Computed values

r2SCAN predicts that In8AlGaP4Sb6 (C2) has an energy relative to the composition-weighted average of In₄AlP₂Sb₃ and In₄GaP₂Sb₃ in their Imm2 forms of 0.327 meV per atom.